DFT results

- SnGe5Si2 in R3m: LDA DOS within ~0.4 eV of E_F 0.042 states/eV per atom
- Ru3Nb in P4/mmm, under -1.6% of biaxial strain in the (001) plane: PBEsol DOS within ~0.4 eV of E_F 1.064 states/eV per atom
- L12 Ni3Pd in Pm-3m: PBEsol DOS within ~0.4 eV of E_F 1.507 states/eV per atom, spin polarization P close to the Fermi level -62.83 %, polycrystalline shear modulus in the Voigt-Reuss-Hill approximation 95.81 GPa, polycrystalline Young's modulus (Hill) 250.6 GPa, ω_max(Γ) of the simulation cell 275.7 cm^-1, maximum atom-resolved spin moment 0.710 Bohr magnetons
- Hf3Zr2N5 in R-3m, neutral Zr vacancy, 30-atom cell: r2SCAN+SOC DOS within ~0.4 eV of E_F 0.261 states/eV per atom
- TiBaGe in P4/nmm, In_Ge center, under -1.6% of biaxial strain in the (001) plane, 12.5% In: PBE DOS within ~0.4 eV of E_F 1.266 states/eV per atom
- AuSb2 in Pa-3, neutral Au vacancy, 24-atom cell: LAK DOS within ~0.4 eV of E_F 0.432 states/eV per atom
- Cu4KS3 in P4/mmm: PBE (remark: doubtful) DOS within ~0.4 eV of E_F 0.405 states/eV per atom
- Mo2W2Se3Te5 in Pm: r2SCAN+rVV10 DOS within ~0.4 eV of E_F 0.248 states/eV per atom
- NiPdPtFe in Pmmm: PBEsol DOS within ~0.4 eV of E_F 0.950 states/eV per atom, spin polarization P close to the Fermi level -49.87 %, polycrystalline shear modulus in the Voigt-Reuss-Hill approximation 95.31 GPa, polycrystalline Young's modulus (Hill) 250.3 GPa, maximum atom-resolved spin moment 3.120 Bohr magnetons, Poisson's ratio (Voigt–Reuss–Hill average) 0.313
- MoWTa in I4mm: LDA DOS within ~0.4 eV of E_F 0.440 states/eV per atom
- TiHfCN in R3m, neutral Hf-on-Ti antisite, 28-atom cell: MS2 DOS within ~0.4 eV of E_F 0.272 states/eV per atom
- face-centered cubic Pd: revPBE (remark: doubtful) DOS within ~0.4 eV of E_F 1.570 states/eV per atom
- BaFe2Al9 in P6/mmm, neutral Fe vacancy, 24-atom cell: LDA DOS within ~0.4 eV of E_F 0.443 states/eV per atom
- GaInAsSb in R3m, neutral Sb_i center, 52-atom cell: PBE DOS within ~0.4 eV of E_F 0.137 states/eV per atom
- PdPtSTe in Pmm2, Bi substituting for Pt, 25% Bi: PBE (remark: doubtful: the average over energy may be far from the value at the Fermi level itself, and can even change the other way) DOS within ~0.4 eV of E_F 0.257 states/eV per atom
- YB2C2 in P4/mbm: PBEsol DOS within ~0.4 eV of E_F 0.166 states/eV per atom